formula  symmetry  case  theory  result
tetragonal Ti2MoGa2  P4/mbm  (100) surface plane, 13.5 Å film  HSE06 hybrid DFT  WF 4.32 eV
SrO  P63/mmc  (10-11) surface, 6.0 Å film  N12-SX  ionization energy 5.12 eV